Calculated properties

Q: What does ωB97X-D3(BJ) give for the transition state of the gas-phase abstraction Ta((CH3)3CN)(N(CH3)2)3 + CH3 → Ta(CH3C(CH2)(CH3)N)(N(CH3)2)3 + CH4 (on the doublet potential energy surface)?
A: The C-H distance (breaking bond) is 1.33 Å, the C-H Mayer bond order (breaking bond) is 0.52, the C-H distance (forming bond) is 1.36 Å and the C-H Mayer bond order (forming bond) is 0.54.

Task: estimate the r2SCAN ΔSCF on r2SCAN+rVV10 geometries result for a surface Al atom (bonded to 5 O, and to O of the adsorbate; 2.0 Å below the adsorbate-free surface's top heavy atom) beside intact adsorbed Ti(OiPr)4 on amorphous Al2O3 with 7.2 OH per nm² (coverage 0.45 per nm²) (remark: its lab check passed, but had no case like this; one small patch, and a learned potential made the glass; the surface is metastable, as it has a lower form; a bond of the surface opens).
Answer: core-level Al 2p3/2 binding-energy shift (relative to the substrate's own line) 0.61 eV, initial-state part of the Al 2p3/2 shift (relative to the substrate's own line) 0.64 eV and final-state (screening) part of the Al 2p3/2 shift (relative to the substrate's own line) -0.03 eV

Q: What does r2SCAN on r2SCAN+rVV10 geometries give for an m-Hf0.5Zr0.5O2 (001) slab in vacuum (P21/c, 6 cation layers) (Hf and Zr in alternate planes, 2×1 cell, bare, doped with 1 N for O and 1 F for O per 53 Å² cell, dopants in the middle layers) (remark: not checked against measurements; its sign can depend on which middle layer the dopants took)?
A: The change on doping in the vacuum-level step (face with the higher vacuum level before doping minus face with the lower vacuum level before doping) is 0.42 eV.

Task: estimate the B2GP-PLYP-D3(BJ)//ωB97X-D3(BJ) result for the gas-phase ion-pair formation e⁻ + ScCp2(SiH3) → ScCp2⁺ + SiH3⁻ + e⁻ (remark: not checked against measurements).
Answer: thermochemical threshold energy at 0 K 6.41 eV

Task: estimate the HSE06 result for a silicon vacancy near the interface between SiO2 and Si0.75Ge0.25(001) strained to the Si lattice (at a depth of 0.9 Å in the Si0.75Ge0.25 from interface 1) (remark: one site in one model; shallow levels aren't counted; the defect moves or rebonds away from this site; includes a wider rearrangement of the stack).
Answer: stable charge with the Fermi level at the VBM of Si0.75Ge0.25 0.00 e and stable charge with the Fermi level at the CBM of Si0.75Ge0.25 -1 e

Q: What does transition-state theory on HSE06-D3(BJ)//r2SCAN+rVV10 with a CCSD(T) cluster correction give for the etch step (*Si)3CH + CF3(g) → (*Si)3C• + CHF3(g) (CF3• taking H) on 4H-SiC(000-1) with a monolayer of H (one on each outermost C atom) (cell area 0.98 nm²) (remark: this method missed its lab check on barriers; on the hexagonally stacked one of this polytype's two terraces; semilocal DFT tends to lower or remove radicals' barriers)?
A: The log10 of the rate of crossing the barrier in s⁻¹ (from the gas at 1 Torr, per free site, 25 °C) is 0.9, the log10 of the rate of crossing the barrier in s⁻¹ (from the gas at 1 Torr, per free site, 250 °C) is 1.6, the log10 of the rate of crossing the barrier in s⁻¹ (from the gas at 1 Torr, per free site, 600 °C) is 2.2, the log10 of the rate constant of crossing the barrier in s⁻¹ (from the adsorbed state, 25 °C) is 8.9 and the log10 of the rate constant of crossing the barrier in s⁻¹ (from the adsorbed state, 250 °C) is 10.3.

Q: What does HSE06 on r2SCAN geometries give for InGaZnO4 (space group R3m) doped with 1.4×10²¹ cm⁻³ Tl on 11.1% of the Zn sites (gallium and zinc occupying different crystal layers, neutral dopant superlattice, r2SCAN cell parameters of the undoped host, SOC excluded) (remark: this method missed its lab check)?
A: The optical effective mass along c (undoped host with as many electrons in rigid bands) is 0.534 m_e and the optical effective mass perpendicular to c (undoped host with as many electrons in rigid bands) is 0.424 m_e.

Q: What does HSE06 give for extra O atom at an interstitial site near the amorphous HfO2/amorphous InGaZnO4 interface (0.7 Å into amorphous InGaZnO4 from interface 1, bonded to 1 In + 1 O at charge +1 and to 1 Ga + 1 In + 1 Zn at charge -2) (remark: one site in one model; the glass itself may hold the carrier; includes a wider rearrangement of the stack; the defect moves or rebonds away from this site; not converged with the cell's size; its depth differs with its charge; this method missed its lab check; includes rebonding)?
A: The mass-weighted displacement ΔQ between the charge states (0/-2) is 25.5 amu^½ Å.

Task: estimate the r2SCAN result for an Ge atom dissolved interstitially in amorphous Ta3N5 (E_F at midgap) (remark: not checked against measurements; a learned potential made the glass).
Answer: most stable charge state 4 e

Task: estimate the r2SCAN+rVV10 on rescaled r2SCAN geometries result for Br bound to the Al vacancy in OsAl [Pm-3m] (remark: not checked against measurements; the small cell strains the interstitial, raising its energy; the lone vacancy reconstructs, with one Os atom moved from its own site to a site of Al).
Answer: log10 of the vacancies per host atom needed to trap half of the Br (100 °C) -82.2, log10 of the vacancies per host atom needed to trap half of the Br (400 °C) -45.5 and log10 of the vacancies per host atom needed to trap half of the Br (800 °C) -28.5

Q: What does transition-state theory on PBEsol give for a lone Au ad-atom on Ru(10-10) (remark: the same calculation in r2SCAN+rVV10 missed its lab check on barriers)?
A: The rate per path of hopping in the easiest direction (25 °C) is 2.5e+08 s⁻¹, the rate per path of hopping in the easiest direction (100 °C) is 1.7e+09 s⁻¹, the rate per path of hopping in the easiest direction (250 °C) is 1.5e+10 s⁻¹ and the rate per path of hopping in the easiest direction (400 °C) is 4.9e+10 s⁻¹.

Task: estimate the PBEsol ΔSCF on r2SCAN+rVV10 geometries result for a C atom (bonded to H and 2 C; C-C 1.39 to 1.41 Å; one of 2 alike) of adsorbed HfCp(NMe2)3 (with a ligand detached from its metal) on bare AlN (10-10) substrate (θ = 0.59 nm⁻²) (remark: not checked against measurements; partly dissociated, with a bond stretched by over 18%; at best metastable, as a reacted form is lower).
Answer: core-level C 1s binding-energy shift (relative to C bonded to H, 2 C and Hf in gaseous HfCp(NMe2)3) -0.60 eV

Task: estimate the r2SCAN ΔSCF on r2SCAN+rVV10 geometries result for a surface Ti atom (bonded to 8 Si, and to Cl of the adsorbate; 0.1 Å above the adsorbate-free surface's top heavy atom; one of 4 alike) beside reacted GeCl4 (split into Ge (on Si) and 4 × Cl (on Ti)) on TiSi2(001) (Strukturbericht C54, clean surface) (θ = 0.64 nm⁻²) (remark: its lab check passed, but had no case like this; the thin slab distorts; the surface is metastable, as it has a lower form; its calibration, in a metal, may not carry over; other products may be lower).
Answer: core-level Ti 2p3/2 binding energy (from the Fermi level, calibrated to one measured line) 454.24 eV

Q: What does r2SCAN+rVV10//rev-vdW-DF2 give for the surface step IrCl(CO)3* + H* → Ir(CO)3* + HCl* on the Al/Ir-terminated IrAl(110) surface at a preadsorbed H coverage of 7.8 nm⁻² (supercell area of 1.02 nm²) (remark: the same calculation in rev-vdW-DF2 missed its lab check on clean surfaces' barriers; the layer rearranges into a higher form than its reference, and a lower one may exist; the clean surface's value is doubtful)?
A: The energy of the transition state less that on the clean surface, both relative to the gas is 0.24 eV.

Task: estimate the r2SCAN result for an In atom (bonded to 5 O; to 6 O without the defect; 2.32 Å from the defect) at an O vacancy (charge 0; the missing O was bonded to 4 In; nearest metals In at 1.9 Å, In at 2.3 Å, In at 2.5 Å, In at 2.7 Å and Zn at 3.1 Å) in a-InZnO (In:Zn = 5:1) (remark: such values missed their lab check, which had only other elements; a learned potential made the glass; it may ionize in a larger cell).
Answer: quadrupole coupling C_Q of ¹¹⁵In 216 MHz and field-gradient asymmetry η 0.57

Task: estimate the DD-PBE0 on r2SCAN geometries result for an In atom dissolved interstitially in amorphous In2O3 (charge q = +3, E_F − E_VBM = E_g/2, mean of the per-cell minimum-energy sites) (remark: not checked against measurements; a learned potential made the glass; the glass settled further in some cells).
Answer: solution energy (against a free In atom) -6.79 eV

Task: estimate the r2SCAN on r2SCAN+rVV10 geometries result for a surface Si atom (bonded to 4 Ni and Si, and to Si of the adsorbate; 0.1 Å above the adsorbate-free surface's top heavy atom; one of 2 alike) beside intact adsorbed SiCl2 on pristine NiSi(010) in the Pnma setting with b as the smallest lattice parameter (θ = 0.89 nm⁻²) (remark: the thin slab distorts; the surface is metastable, as it has a lower form; at best metastable, as a reacted form is lower).
Answer: Bader charge of Si (ground state) 0.28 e and Bader charge of Si (with the core hole, counting its charge) -0.71 e

Q: What does r2SCAN+rVV10 give for the reaction ZrCl4 → ZrCl3* + Cl* (dissociative adsorption) on bare wurtzite ZnO(10-10) (cell area 1.34 nm²) (remark: so low a frequency is only rough)?
A: The lower bound on the transition state's imaginary frequency is 79 cm-1.

Q: What does PBE0-D3(BJ)/SMD//B3LYP-D4 give for the aqueous cleavage of the Zr-N bond of ZrF3-NHZr(OH)3 (a cluster model of the oxidised surface of a nitride of Zr) by H2O2 (keeping its O-O bond) (3 further explicit waters, etchant at 1 mol/L, a path on which the metal first binds the new group) (remark: this method missed its lab check; the change with temperature is unreliable; the metal has fewer neighbors than in many solids, so may react far more easily than its film; the metal may hold too few waters; ωB97M-V's barriers on metals are below measured ones; forms with a further bridge, which can be much lower, were left out)?
A: The log10 of the Eyring rate per bond in s⁻¹ (80 °C, 1 mol/L of etchant) is 4.1.

Task: estimate the r2SCAN result for H interstitial near the interface between Al2O3 and In-terminated InP(001) (0.5 Å into the amorphous Al2O3 from interface 2, the lower cation-terminated (001) face of InP against Al2O3, bonded to 1 O at charge +1, Fermi level at the VBM of InP, against H2 molecules) (remark: one site in one model; includes a wider rearrangement of the stack; not checked against measurements).
Answer: formation energy (charge +1) -1.55 eV

Task: estimate the PBEsol result for an isolated Ti adatom at a close-packed step edge of Al(100) (remark: the same calculation in r2SCAN+rVV10 missed its lab check on metal adatoms; the adatom is metastable, as it's lower once it enters or rearranges the surface).
Answer: adsorption energy at the step's foot, from the free atom (negative if bound) -4.696 eV

Q: What does LDA on r2SCAN+rVV10 geometries give for a shorted capacitor of tetragonal (P4mm) PbZr0.5Ti0.5O3 (001) between Al(001) electrodes (16 cation planes thick, ending in (Zr,Ti)O2 below and PbO above, ordered alloy, fcc Al strained to fit the film, abrupt single-domain model) (remark: not checked against measurements; an electrode reconstructed)?
A: The energy difference between the polarities (polarized up minus down) is -0.96 J/m².

Q: What does HSE06 give for Al on Hf's site next to interstitial Cu in monoclinic HfO2 [P21/c] (charge +3, spin 1/2, about C1 symmetry, nucleus: O with 3 Hf at 2.05 to 2.14 Å, 2.53 Å from the atom with the most spin)?
A: The principal ¹⁷O hyperfine value (smallest in size) is 0.52 MHz, the principal ¹⁷O hyperfine value (middle in size) is 1.02 MHz, the principal ¹⁷O hyperfine value (largest in size) is -60.3 MHz and the core-polarization part of the isotropic ¹⁷O hyperfine coupling is 17.2 MHz.

Task: estimate the HSE06 result for a silicon–magnesium defect pair (SiC–MgC) in C [Fd-3m] (energetically preferred configuration in each charge state).
Answer: change in formation energy at a hydrostatic volume change of -1.5% (charge +1, Fermi level at the valence band top) 693 meV, change in formation energy at a hydrostatic volume change of +1.5% (charge +1, Fermi level at the valence band top) -684 meV, change in formation energy at -2% biaxial strain in the (001) plane in the most favourable orientation (charge +1, Fermi level at the valence band top) 1663 meV, change in formation energy at +2% biaxial strain in the (001) plane in the most favourable orientation (charge +1, Fermi level at the valence band top) -1502 meV, change in formation energy at -1% strain under uniaxial stress along [110] in the most favourable orientation (charge +1, Fermi level at the valence band top) 264 meV and change in formation energy at +1% strain under uniaxial stress along [110] in the most favourable orientation (charge +1, Fermi level at the valence band top) -514 meV

Task: estimate the PBE0-D4//rev-vdW-DF2 result for gaseous SnC2H6S in the saturated vapor over solid Sn3(Me)6S3 (molecular crystal, space group P21/c, Z = 8 in the primitive cell) (remark: the same calculation in rev-vdW-DF2 missed its lab check on differences between like compounds; melting and decomposition are ignored; this method overstates metal-organics' vapor pressures, on average over tenfold).
Answer: mole fraction (at the temperature where the vapor pressure is 1 Torr) 2.6e-16

Task: estimate the HSE06 result for V_O with added F near the a-HfO2/a-SiO2 interface (5.5 Å into the a-SiO2 from interface 1) (remark: one site in one model; this method missed its lab check).
Answer: isotropic Si-29 hyperfine coupling of the atom with the most spin (charge state 0) -1059.8 MHz

Q: What does r2SCAN+rVV10 give for the reaction Si-N + CH3OH → Si-OCH3 + H-N of one molecule with one Si-N bond in SiBCN glass (H atomic fraction 8%, model stoichiometry Si28B24N54C8H10) (at one 1.77 Å bond picked for a low transition state, with the attacked Si bonded to 3 N and 1 C, and the leaving N to 1 H, 1 B and 1 Si at angles of 108° and 146° to the bond) (remark: the glass is a bond-switching model; other bonds change too; this glass's gap and easiest reactions may be those of defects)?
A: The zero-point correction to the energy of the molecule beside the bond before it reacts (relative to the free gas and the empty glass) is 0.08 eV, the zero-point correction to the transition-state energy (relative to the free gas and the empty glass) is 0.07 eV and the zero-point correction to the reaction energy (from the free gas and the empty glass) is 0.14 eV.

Task: estimate the HSE06 ΔSCF on r2SCAN geometries result for B on Mg's site next to Ti on Mg's site in MgO [Fm-3m] (charge +3, atom: Ti with 6 O at 1.92 to 2.08 Å, part of the defect) (remark: such values missed their lab check, which had only other elements).
Answer: core-level Ti 2p binding-energy shift (relative to Ti on Mg's site at charge +2) 0.05 eV

Q: What does HSE06 on r2SCAN geometries give for a Zn atom (bonded to 4 O at 1.89 to 2.00 Å) in amorphous oxide with a metal composition of In:Ga:Zn = 2:1:3 (pristine, quenched model 5) (remark: such values missed their lab check; a learned potential made the glass)?
A: The quadrupole coupling C_Q of ⁶⁷Zn is -20.1 MHz.

Q: What does HSE06 on r2SCAN geometries give for an O atom (bonded to 1 In and 3 Zn at 1.98 to 2.17 Å) in a-InZnO (In:Zn = 1:2) (pristine, quenched model 7) (remark: such values missed their lab check; a learned potential made the glass; the sign means little, as η is near 1)?
A: The quadrupole coupling C_Q of ¹⁷O is 3.06 MHz.

Task: estimate the binary-encounter-Bethe (BEB) theory on G0W0 levels//ωB97X-D3(BJ) result for gaseous BMeEt (name: ethyl(methyl)boron) (remark: not checked against measurements).
Answer: total electron-impact ionization cross section at 50 eV 11.2 Å², total electron-impact ionization cross section at 70 eV 11.6 Å², total electron-impact ionization cross section at 100 eV 11.2 Å², total electron-impact ionization cross section at 200 eV 8.64 Å², total electron-impact ionization cross section at 500 eV 4.97 Å² and total electron-impact ionization cross section at 1000 eV 2.99 Å²

Q: What does r2SCAN+rVV10 give for one Cs atom on a free-standing 1H-MoSe2 monolayer with an Se tetravacancy, two adjacent sites vacant in both the top and bottom faces (in its adsorbed configuration) (remark: this method missed its lab check)?
A: The distance from the sheet's mid-plane is 4.02 Å.